Q: What does ωB97M-V/SMD//B3LYP-D4 give for the aqueous oxidation of the Si-Si bond of Si(SiH3)2F-SiH3 (a cluster model of silicon) by peracetic acid (3 further explicit waters, etchant at 1 mol/L, multistep oxidation) (remark: this method missed its lab check; in ωB97M-V/SMD it lies below a neighboring minimum, so is no barrier from that side)?
A: The G_rel of the 1st TS (Si–O formation with 2-fold H transfer, 25 °C, separated reactants as reference) is 43.7 kJ mol⁻¹.

Q: What does HSE06 hybrid DFT give for an N atom (bonded to 2 Al at 1.85 to 1.87 Å and 2 Ga at 1.91 to 1.98 Å; 0.9 Å into the Al0.25Ga0.75N from the interface at the N face (000-1) of Al0.25Ga0.75N) in a stack of SiO2/Al0.25Ga0.75N stack with interfaces on the polar Al0.25Ga0.75N faces (remark: one small model of the interface)?
A: The ground-state IAO charge of N is -1.02 e.